DFT results

Ta2NbN3 (tantalum niobium nitride) [P-6] / DFT (r2SCAN) / D(E) averaged from about 0.2 eV below to about 0.2 eV above EF: 0.095 states/eV per atom
La4SnSbTe2 [P2/m], cell parameters taken from La4SnAsTe2 / hybrid DFT (HSE06) / D(E) averaged from about 0.2 eV below to about 0.2 eV above EF: 0.269 states/eV per atom / modulus of rigidity (Hill average): 33.69 GPa / aggregate Young's modulus Y (VRH): 85.98 GPa / Hill-averaged Poisson ratio: 0.276 / longitudinal wave velocity of the polycrystalline aggregate: 4.078 km s⁻¹ / shear sound speed (polycrystalline): 2.267 km s⁻¹
PdGeSe4 [P2/m], +3% (100) biaxial strain / DFT (LDA) / D(E) averaged from about 0.2 eV below to about 0.2 eV above EF: 0.288 states/eV per atom
γ′-NbCo3, ε_[001] = -0.8%, uniaxial / DFT (r2SCAN) / D(E) averaged from about 0.2 eV below to about 0.2 eV above EF: 0.767 states/eV per atom / mean Fermi velocity ⟨vF⟩: 2.954 10⁵ m/s / energy difference ΔE with respect to the unstrained lattice: 0.708 meV per atom / uniaxial stress (+ tensile, − compressive): -2.245 GPa
intermetallic HfCu4Zn [F-43m] / hybrid DFT (HSE06) / D(E) averaged from about 0.2 eV below to about 0.2 eV above EF: 0.105 states/eV per atom
CrFe5Al2 [I4/mmm], +1.2% uniaxial strain along [001] / DFT (r2SCAN) (remark: doubtful: it relaxed to a cell whose proportions differ from the given one's by over 8%) / D(E) averaged from about 0.2 eV below to about 0.2 eV above EF: 0.587 states/eV per atom / spin polarisation in the vicinity of the Fermi level: -6.59 % / largest on-site spin moment: 2.744 Bohr magnetons / orbital moment of the most magnetic element: 0.052 Bohr magnetons / energy difference ΔE with respect to the unstrained lattice: 2.733 meV per atom / uniaxial stress (+ tensile, − compressive): 3.475 GPa
Ag3CuSe2 (silver copper selenide) [R32] / vdW-DF-C09 / D(E) averaged from about 0.2 eV below to about 0.2 eV above EF: 0.056 states/eV per atom
EuPd3B [Pm-3m] / PBEsol+SOC / D(E) averaged from about 0.2 eV below to about 0.2 eV above EF: 1.875 states/eV per atom / largest on-site spin moment: 6.395 Bohr magnetons / maximum absolute site-resolved orbital moment m_orb: 0.620 Bohr magnetons
BaBi2Se6 (barium bismuth selenide) [P-31m] / TASK (remark: doubtful) / D(E) averaged from about 0.2 eV below to about 0.2 eV above EF: 0.392 states/eV per atom
MnCo5Sb (manganese cobalt antimonide) [P4/mmm] / DFT (r2SCAN) (remark: doubtful: it relaxed to a cell whose proportions differ from the given one's by over 8%) / D(E) averaged from about 0.2 eV below to about 0.2 eV above EF: 0.734 states/eV per atom / spin polarisation in the vicinity of the Fermi level: -48.14 % / largest on-site spin moment: 3.463 Bohr magnetons / orbital moment of the most magnetic element: 0.012 Bohr magnetons
ordered Sn0.5Ge0.5 [C2/m], -1.2% (010) biaxial strain / revTPSS / D(E) averaged from about 0.2 eV below to about 0.2 eV above EF: 0.426 states/eV per atom / energy difference ΔE with respect to the unstrained lattice: 2.810 meV per atom / mean in-plane normal stress in the tension-positive convention: -1.921 GPa
KNaZnCdBiSb [P3m1] / WC / D(E) averaged from about 0.2 eV below to about 0.2 eV above EF: 0.083 states/eV per atom
Mn2Rh3Ge (manganese rhodium germanide) [P-3m1], pressure: 6 GPa / DFT (r2SCAN) / D(E) averaged from about 0.2 eV below to about 0.2 eV above EF: 0.242 states/eV per atom / spin polarisation in the vicinity of the Fermi level: 61.91 % / modulus of rigidity (Hill average): 107.3 GPa / aggregate Young's modulus Y (VRH): 277.9 GPa / elastic tensor component C11: 380.9 GPa / elastic tensor component C12: 160.6 GPa
intermetallic ScPd2 [Fd-3m] / v2-sregTM / D(E) averaged from about 0.2 eV below to about 0.2 eV above EF: 0.717 states/eV per atom
intermetallic Co5Au [Cmmm], cell parameters taken from Pd5Au / DFT (PBEsol) / D(E) averaged from about 0.2 eV below to about 0.2 eV above EF: 1.388 states/eV per atom / spin polarisation in the vicinity of the Fermi level: -76.91 % / largest on-site spin moment: 1.938 Bohr magnetons
intermetallic La2RhPt3Sn4 [P-4m2], pressure: 6 GPa / v2-sregTM / D(E) averaged from about 0.2 eV below to about 0.2 eV above EF: 0.625 states/eV per atom
intermetallic LuAg2 [P6/mmm] / hybrid DFT (HSE06) / D(E) averaged from about 0.2 eV below to about 0.2 eV above EF: 0.523 states/eV per atom / mean Fermi velocity ⟨vF⟩: 6.849 10⁵ m/s / modulus of rigidity (Hill average): 20.77 GPa / aggregate Young's modulus Y (VRH): 56.74 GPa / elastic tensor component C11: 125.6 GPa / elastic tensor component C12: 93.08 GPa
intermetallic Ba2ZnAl [Imm2], ε_biax = -2.25% in the (100) plane, all other strains zero / r²SCAN+SOC (remark: doubtful: the k-mesh, or the interpolation on it, may be too coarse) / D(E) averaged from about 0.2 eV below to about 0.2 eV above EF: 0.751 states/eV per atom / mean Fermi velocity ⟨vF⟩: 3.794 10⁵ m/s
α-NbPt3, ε_biax = +1% in the (001) plane, all other strains zero / DFT (r2SCAN) / D(E) averaged from about 0.2 eV below to about 0.2 eV above EF: 0.565 states/eV per atom / energy difference ΔE with respect to the unstrained lattice: 5.743 meV per atom / mean in-plane normal stress in the tension-positive convention: 5.833 GPa
Sc2Ni6B [Fm-3m], +2.4% uniaxial strain along [110] / HSE12s / D(E) averaged from about 0.2 eV below to about 0.2 eV above EF: 0.455 states/eV per atom / energy difference ΔE with respect to the unstrained lattice: -4.050 meV per atom / uniaxial stress (+ tensile, − compressive): -0.640 GPa
TlRhCrO6 (thallium rhodium chromium oxide) [P312] / rSCAN (remark: doubtful: the run may have ended in a false, metastable or unconverged electronic or spin state) / D(E) averaged from about 0.2 eV below to about 0.2 eV above EF: 0.608 states/eV per atom / largest on-site spin moment: 0.277 Bohr magnetons
L12 Pt3Ga, sheared by +2.25% between the [110] and [001] axes / mBEEF / D(E) averaged from about 0.2 eV below to about 0.2 eV above EF: 0.537 states/eV per atom / mean Fermi velocity ⟨vF⟩: 3.773 10⁵ m/s / energy difference ΔE with respect to the unstrained lattice: 2.732 meV per atom / shear stress σs: 2.721 GPa
CoNi3Ge2 (cobalt nickel germanide) [P4mm], +0.8% (001) biaxial strain / WC / D(E) averaged from about 0.2 eV below to about 0.2 eV above EF: 0.697 states/eV per atom
intermetallic Pt2RhCo4Ni [P4/mmm] / LDA (VWN) / D(E) averaged from about 0.2 eV below to about 0.2 eV above EF: 1.298 states/eV per atom / spin polarisation in the vicinity of the Fermi level: -40.42 % / largest on-site spin moment: 1.727 Bohr magnetons
NaUO4 (sodium uranium oxide) [R-3m], +1.2% (0001) biaxial strain / OFR2 / D(E) averaged from about 0.2 eV below to about 0.2 eV above EF: 0.424 states/eV per atom / energy difference ΔE with respect to the unstrained lattice: 3.465 meV per atom / mean in-plane normal stress in the tension-positive convention: 3.567 GPa
TiTaFeRh [F-43m] / DFT (PBEsol) / D(E) averaged from about 0.2 eV below to about 0.2 eV above EF: 1.094 states/eV per atom / mean Fermi velocity ⟨vF⟩: 3.372 10⁵ m/s / spin polarisation in the vicinity of the Fermi level: 19.82 % / modulus of rigidity (Hill average): 49.96 GPa / aggregate Young's modulus Y (VRH): 139.1 GPa / elastic tensor component C11: 261.2 GPa
Ir7Ge (iridium germanide) [Fm-3m] / vdW-DF-C09 / D(E) averaged from about 0.2 eV below to about 0.2 eV above EF: 0.785 states/eV per atom
intermetallic Co4PtAl5 [P4/mmm], -0.8% (001) biaxial strain / SG4 / D(E) averaged from about 0.2 eV below to about 0.2 eV above EF: 0.325 states/eV per atom / energy difference ΔE with respect to the unstrained lattice: 1.334 meV per atom / mean in-plane normal stress in the tension-positive convention: -2.258 GPa
intermetallic YReNi4 [F-43m] / BEEF-vdW / D(E) averaged from about 0.2 eV below to about 0.2 eV above EF: 1.015 states/eV per atom / spin polarisation in the vicinity of the Fermi level: -39.21 % / largest on-site spin moment: 1.704 Bohr magnetons
Hf3S2Se2Te2 [P3m1], sheared by +5.4% between the [1-100] and [0001] axes / HSEsol / D(E) averaged from about 0.2 eV below to about 0.2 eV above EF: 0.088 states/eV per atom
CdAsI [P21/m], ε_biax = +3% in the (001) plane, all other strains zero / r²SCAN+D3(BJ) / D(E) averaged from about 0.2 eV below to about 0.2 eV above EF: 0.196 states/eV per atom / energy difference ΔE with respect to the unstrained lattice: 10.41 meV per atom / mean in-plane normal stress in the tension-positive convention: 1.523 GPa
intermetallic VAu [Pm-3m] / WC (remark: doubtful) / D(E) averaged from about 0.2 eV below to about 0.2 eV above EF: 0.948 states/eV per atom